{"formula": "Cd4BeSe5", "sg": "I-4, no. 82", "case": "(110) face, outermost layer a half layer of Se, subsurface Cd", "xc": "r²SCAN+rVV10", "vertical relaxation of surface selenium (negative towards the centre of the slab) [Å]": 0.17}
{"formula": "hexagonal perovskite Ba3NiIr2O9", "case": "(0001) face, outermost layer a half layer of Ni, subsurface BaO3", "xc": "r2SCAN", "vertical relaxation of surface nickel (negative towards the centre of the slab) [Å]": -0.69}
{"formula": "fluorite-type PtGa2", "case": "(111) face, outermost layer Ga, subsurface Pt", "xc": "r2SCAN", "vertical relaxation of surface gallium (negative towards the centre of the slab) [Å]": -0.19}
{"formula": "LaRuSi2", "sg": "P21/m, no. 11", "case": "(10-1) face, outermost layer La, subsurface Ru", "xc": "r2SCAN", "vertical relaxation of surface lanthanum (negative towards the centre of the slab) [Å]": -0.17}